Br-exchanged Ge(110):H (one H per top Ge atom) with 0.7 H per nm² converted to Br, 1.36 nm² cell by RPBE//r2SCAN+rVV10 (remark: r2SCAN+rVV10 missed its lab check on level shifts) => change in vacuum level on surface modification, aligned to the potential in the slab interior 0.23 eV
interstitial H in amorphous Sn-Zn oxide (Sn:Zn = 1:1), 155-atom sample no. 3, Fermi level at the conduction band minimum, against ½H2 by HSE06 (remark: a learned potential made the glass; not checked against measurements) => formation energy of the energetically most favourable site, charge +1 -1.14 eV, defect formation energy at the lowest-energy site (q = -1, only the hydride counted for q = -1) 1.07 eV
zincblende GaAs, Fe at an interstitial site, charge +2, spin 2, about C3v symmetry, nucleus: As with 4 Ga at 2.51 to 2.52 Å and 1 Fe at 2.61 Å, 2.61 Å from the atom with the most spin by r2SCAN on HSE06 geometries => integrated spin magnetization in the atom's Voronoi volume 0.068 electrons
gaseous Ti(OMe)4(NHMe2)⁻, doublet, anion of: (dimethylamine)tetramethoxotitanium by ωB97X-D3(BJ) => distance from the Ti centre to the nearest ligand O atom 1.941 Å, longest Ti–O distance from the central atom to a ligand 1.956 Å, distance between Ti and N 2.341 Å, smallest angle between Ti–N and Ti–O bonds at the same Ti atom 81 degrees, max. bond angle N-Ti-O 179 degrees, smallest ∠(O–Ti–O) 97 degrees
a-GaZnO (Ga:Zn = 2:1), Ga atom (neighbours O at 1.82, 1.83 and 1.94 Å; H at 1.60 Å; nearest metal Zn at 2.79 Å; 1.6 Å from the defect) at an O vacancy holding two H (charge 0; as two H on metals; the missing O was bonded to 2 Ga and 2 Zn; nearest metals Ga at 2.2 Å, Ga at 2.4 Å, Zn at 2.5 Å, Zn at 2.6 Å and Ga at 3.6 Å) by r²SCAN (remark: not checked against measurements; a learned potential made the glass; with the core hole its sign may differ) => initial-state Ga 1s core-level binding energy shift relative to the Ga average in the defect-free film 0.18 eV, initial-state Ga 1s core-level binding energy shift relative to the same atom in the defect-free structure 0.06 eV
aqueous oxidation of the Si-Si bond of SiH(NH2)2-SiH3 (a cluster model of silicon-rich nitride) by H2O2, 3 further explicit waters, etchant at 1 mol/L, multistep oxidation by LC-ωPBE-D3(BJ)/SMD//B3LYP-D4 (remark: this method missed its lab check) => relative Gibbs energy of the pre-reactive complex (25 °C, separated reactants as zero) 21.2 kJ/mol, free energy ΔG of the reaction intermediate referenced to infinitely separated reactants (adduct, 25 °C) -11.7 kJ/mol, Gibbs energy at 25 °C of the second activated complex (formation of Si–O, scission of Si–Si and O–O, transfer of hydrogen) taking the separated reactants as zero 44.2 kJ/mol, ΔG of the product complex vs. separated reactants (25 °C) -561.1 kJ/mol
aminated monoclinic HfO2(001) slab with 3.8 NH2 and 3.8 OH per nm², both in bridge sites, C atom (in C5HF6O2; bonded to 3 F and C; one of 2 alike) of reacted hexafluoroacetylacetone (enol) (split into C5HF6O2 (on Hf) and H (on O)), coverage 0.95 per nm² by r2SCAN on r2SCAN+rVV10 geometries (remark: the surface is metastable, as it has a lower form; other products may be lower; less sure, as electrons probably drifted into a level that the hole pulls down) => q_Bader(C) with the core hole (hole charge included) 0.91 e, Bader electrons gained by the adsorbate upon core-hole creation (overestimates the charge transfer) 0.11
amorphous In2O3, O atom (bonded to 4 In; 3.86 Å from the defect) at interstitial H (charge -1; as a hydroxyl; nearest metals In at 2.3 Å, In at 2.6 Å, In at 2.7 Å, In at 2.9 Å and In at 3.0 Å) by r²SCAN (remark: not checked against measurements; a learned potential made the glass; metals trap two of the electrons, and in HSE06 such forms are almost never as stable as charge +1; includes a lasting rearrangement of the glass; without the cell's charged background, about 0.2 eV higher per unit of positive charge; with the core hole its sign may differ) => initial-state O 1s core-level binding energy shift relative to the O average in the defect-free film 0.14 eV, initial-state O 1s core-level binding energy shift relative to the same atom in the defect-free structure 0.14 eV
near-interface hydrogen interstitial in a-HfO2/ML-WS2, 5.6 Å into the amorphous HfO2 from interface 2, bonded to 1 O at charge +1, bonded to 3 Hf at charge -1 by HSE06+D3(BJ) (remark: one site in one model) => net spin magnetic moment in charge state -1 0.00 μB, d(H–Hf), shortest bond of the H atom, q = -1 1.931 Å, IAO atomic charge of H for the defect in charge state -1 -0.26 e
amorphous Ga-Zn oxide (Ga:Zn = 1:1), O atom (bonded to 1 Ga and 2 Zn; 3.87 Å from the defect) at an O vacancy holding two H (charge +2; as one H on metal and a hydroxyl; the missing O was bonded to 2 Ga and 1 Zn; nearest metals Ga at 1.8 Å, Zn at 2.2 Å, Ga at 2.9 Å, Zn at 3.1 Å and Ga at 3.2 Å) by LAK on r2SCAN geometries (remark: such values missed their lab check; a learned potential made the glass) => ¹⁷O quadrupolar coupling constant C_Q 3.51 MHz
polar orthorhombic (Pca21) Hf0.75Zr0.25O2 with Ge on 6.25% of the cation sites, stress-free, one quasi-random Hf23Zr7Ge2O64 cell by PBEsol (remark: not checked against measurements; uncertain, as one strain is very soft) => K_VRH 192 GPa, shear modulus G (VRH) 96 GPa
pristine (111) facet of Pd, ordered monolayer of the thiol C4H10S (R-SH → RS* + ½ H2, R = butyl), 5.09 molecules per nm², 1 per cell by optB88-vdW on rev-vdW-DF2 geometries (remark: not checked against measurements; r2SCAN+rVV10's magnetism here may be an artefact; noisy by about 0.05 eV) => bare-surface work function Φ_0 5.59 eV
Si dangling bond (backed by three O) with added O near the interface of SiO2 on Si(110), 4.3 Å into the amorphous SiO2 from interface 2 by HSE06 (remark: one site in one model; shallow levels aren't counted; a lower structure may be missing) => energetically favored charge state with E_F at the VBM of silicon 0.00 e, thermodynamically stable charge state for E_F at the Si CBM -1 e
a-GeSe, reaction Ge-Ge + NH3 → Ge-NH2 + H-Ge of one molecule with one Ge-Ge bond, at one 2.6 Å bond picked as typical, with the attacked Ge bonded to 3 Se and 1 Ge, and the leaving Ge to 2 Se and 1 Ge at angles of 94° and 103° to the bond, in the product by r2SCAN+rVV10 (remark: a learned potential made the glass; the attacked bond doesn't fully break) => distance of the leaving Ge from the Ge under attack 2.51 Å, separation between the Ge under attack and the incoming molecule's N 1.85 Å, distance between the N of the molecule and the transferred H 2.76 Å, interatomic distance between the departing Ge and the migrating H 1.55 Å
wurtzite BeO, missing O atom, net spin 0 μB at charge 0 and 1 μB at charge -1 by HISS (remark: one charge is never the lowest (negative U)) => mass-weighted displacement ΔQ between charge states 0 and -1 1.38 amu^½ Å, largest atom displacement on changing charge state, 0/-1 0.21 Å
(0001) surface of AlN, hydrogen-terminated away from the reaction site, reaction Al(CH3)3(g) + NH2* → NH(Al(CH3)2)* + CH4(g) (exchange with a surface group; the two bonds swap partners) at a surface Al atom, H on three top atoms in four, a neighbouring Al bears H, 1.00 nm² cell by rev-vdW-DF2//r2SCAN+rVV10 (remark: not checked against measurements; the surface rearranged as it relaxed) => adsorption energy of the reactant before it reacts (negative values mean binding) -1.61 eV
monoclinic Ga2O3, missing Ga atom adjacent to a S atom occupying an O lattice site, charge 0, spin 1/2, on the Ga site with 4 O at a mean 1.84 Å and the O site with 3 Ga at a mean 1.87 Å, about C1 symmetry by HSE06 (remark: a lower, rearranged state exists) => total spin population on the Ga atoms 0.03 electrons, total spin population on the O atoms 0.41 electrons, total spin population on the S atoms 0.56 electrons
aqueous-phase Si–O bond cleavage of Si(NH2)2(OH)–OSiH3 (silicon oxynitride cluster) by HF alongside HCl, 3 further explicit waters, etchant at 1 mol/L, its parts already together, an alternative to the lowest path found, associative path by r2SCAN-D4/SMD//B3LYP-D4 (remark: this method missed its lab check) => Gibbs free energy barrier at 25 °C (largest rise from the reactants or any preceding minimum) 40.2 kJ/mol
cyclo[CCCH2CH2CCHCH2CH2] adsorbed on Ir(100) by rev-vdW-DF2 => total net Bader charge summed over the adsorbate atoms -0.45 e, change in work function due to adsorption of one adsorbate per 1.19 nm² -1.20 eV, largest harmonic frequency of the adsorbed species 2997 cm-1
Co-for-Sc substitution at the CSL interface of Al3Sc(111) and WC-type TaN(0001) (N-terminated), substituting on the most open Sc site, one solute atom per 0.87 nm², matched at 1:4 surface cells, rotated by 0°, TaN strained by -1.6% and -1.6% by r²SCAN (remark: not checked against measurements; an idealized interface, with no sites tried inside the TaN) => E_seg relative to a substitutional site in bulk Al3Sc (negative if bound) -0.37 eV
(101) surface of α-cristobalite SiO2 at a coverage of 4.9 NH2 nm⁻², reaction N-H* + GaMe3 → N-GaMe2* + CH4 (first ligand exchange), 1.63 nm² cell by RPBE//r2SCAN+rVV10 (remark: not checked against measurements; the surface is metastable, as it has a lower form) => ΔE_ads of the pre-reaction complex (negative when bound) -0.23 eV, energy of the separated products relative to the separated reactants -0.51 eV, net energy change from isolated reactants to isolated products at the most favorable site examined -0.64 eV, net energy change for adsorption plus surface reaction, starting from separated reactants and excluding product desorption -0.38 eV, ΔE_des (gaseous product) -0.13 eV
Si [Fd-3m], interstitial Zn in the core of the full 60° dislocation, Burgers vector 1/2⟨110⟩, line along ⟨110⟩, glide plane (111), core structure: glide set, with a 5/7 ring and its core atoms paired along the line, one defect per 15.4 Å of line by r²SCAN (remark: this method missed its lab check) => binding energy to the dislocation (positive = attractive) at a Fermi level 0.21 eV above the VBM 1.31 eV, binding energy to the dislocation (positive = attractive) at a Fermi level 0.34 eV above the VBM 1.44 eV
amorphous In-Ga-Zn-O (In:Ga:Zn = 1:2:1), H atom (of a hydroxyl; nearest O at 1.017 and 1.51 Å; its O has Ga at 1.85 Å (which has 4 O), Zn at 2.10 Å (4 O), Zn at 2.23 Å (3 O)) at interstitial H (charge -1; as a hydroxyl; nearest metals Ga at 2.2 Å, Zn at 2.4 Å, Zn at 2.5 Å, Ga at 2.5 Å and Zn at 2.6 Å) by LAK on r2SCAN geometries (remark: such values missed their lab check, which had only other elements; a learned potential made the glass; metals trap two of the electrons, and in HSE06 such forms are almost never as stable as charge +1; includes a lasting rearrangement of the glass) => C_Q (e²qQ/h) of ²H 0.146 MHz, electric field gradient asymmetry parameter 0.13
zincblende BN, missing N atom adjacent to a C atom occupying a B lattice site, charge +1, spin 1/2, about C3v symmetry, nucleus: B with 4 N at 1.56 to 1.57 Å, 5.25 Å from the atom with the most spin, mean of 3 alike by HSE06 => nuclear quadrupole coupling constant of ¹¹B 0.24 MHz, asymmetry parameter η 0.29, integrated spin magnetization in the atom's Voronoi volume 0.004 electrons, s-orbital spin population in the atom's PAW sphere 0.001 electrons, spin-up minus spin-down p occupation in the atom's PAW sphere 0.002 electrons
a-InGaO (In:Ga = 1:2), O atom (bonded to 1 In and 2 Ga; 3.78 Å from the defect) at an O vacancy (charge 0; the missing O was bonded to 1 In and 2 Ga; nearest metals Ga at 1.7 Å, In at 1.8 Å, Ga at 2.4 Å, Ga at 3.4 Å and Ga at 3.4 Å) by LAK on r2SCAN geometries (remark: such values missed their lab check; a learned potential made the glass; it may ionize in a larger cell) => ¹⁷O quadrupolar coupling constant C_Q 4.68 MHz
NF3 on clean Ta(110), coverage 0.81 per nm², reacted: split into N (on Ta) and 3 × F (on Ta), 3 F-N bonds opened by rev-vdW-DF2 (remark: the same calculation in r2SCAN+rVV10 missed its lab check; other products may be lower) => adsorption energy of the reacted state relative to the gas-phase molecule (negative if exothermic) -14.95 eV
amorphous MgAl2O4, reaction Mg-O + HF → Mg-F + H-O of one molecule with one Mg-O bond, at one 2.12 Å bond picked for a low product, with the attacked Mg bonded to 5 O, and the leaving O to 1 Al and 3 Mg at angles of 83°, 88° and 128° to the bond by PBE0-D3(BJ) on r2SCAN+rVV10 geometries (remark: a learned potential made the glass) => calculated zone-center band gap of the bare supercell before adding the molecule 6.06 eV
IrSi [Pnma], vacancy-mediated migration of W, on Ir's site, paired with a vacancy of Ir, axes b < a < c by RPBE on r2SCAN geometries (remark: not checked against measurements; a lower path may be missing; activation energies built on it missed their lab check) => diffusion barrier along [010] 2.99 eV, upper estimate of the hopping barrier for two-dimensional migration within the (100) plane 2.99 eV, upper-bound activation energy for migration in three dimensions 3.20 eV, highest transition-state energy among the impurity hops, referenced to the ground-state impurity–vacancy complex 2.99 eV
rutile GeO2 [P42/mnm], Ni atom occupying a Ge lattice site, charge -1, spin 1/2, about D2h symmetry, nucleus: Ni with 6 O at 1.88 to 2.00 Å, part of the defect and with the most spin by HSE06 => integrated spin magnetization in the atom's Voronoi volume 0.902 electrons, s-orbital spin population in the atom's PAW sphere 0.005 electrons, spin-up minus spin-down p occupation in the atom's PAW sphere 0.001 electrons, d-orbital spin population in the atom's PAW sphere 0.889 electrons
Nb2N [P-31m], Li at an interstitial site by r²SCAN (remark: not checked against measurements) => heat of solution of Li from bulk lithium 3.71 eV
Al(111) with Au in a quarter of its top layer by RPBE (remark: the added element's arrangement is assumed) => WF 4.0 eV
a-InGaO (In:Ga = 1:5), O atom (neighbours Ga at 1.82 Å (which has 4 O), Ga at 1.89 Å (4 O), Ga at 2.12 Å (5 O); 2.59 Å from the defect) at an O vacancy (charge 0; the missing O was bonded to 3 Ga; nearest metals Ga at 1.4 Å, Ga at 1.7 Å, Ga at 2.1 Å, Ga at 3.1 Å and Ga at 3.6 Å), 1 eV broadening, energy scale calibrated to ZnO's measured peak by r2SCAN with a full core hole (remark: not checked against measurements; a learned potential made the glass) => maximum cross-section σ_max of the 1st of 4 O K-edge absorption peaks 0.43 Mb, absolute height of the 2nd of 4 peaks in the oxygen K-edge absorption spectrum 1.13 Mb, absolute height of the 3rd of 4 oxygen K-edge absorption peaks 0.71 Mb, peak absorption cross section σ_peak at the oxygen K edge (4th peak out of 4) 0.59 Mb